{"compound": "aqueous Si-N bond rupture in the Si(OSiH3)(NH2)2-NHSiH3 cluster model of Si oxynitride with H3PO4 and H3O⁺ as co-reactants", "system": "with 3 extra water molecules treated explicitly, 1 mol L⁻¹ preassembled etchant, via an associative pathway", "method": "ωB97M-V/SMD//B3LYP-D4", "remark": "this method missed its lab check", "Gibbs free energy change ΔG from the free reactants to the 6th intermediate (adduct) at 25 °C [kJ mol⁻¹]": -106.2, "ΔG(TS7) vs. separated reactants, Si–N bond breaking, T = 25 °C [kJ mol⁻¹]": -73.2, "Gibbs free energy change from the separated reactants to the product complex at 25 °C [kJ mol⁻¹]": -117.9}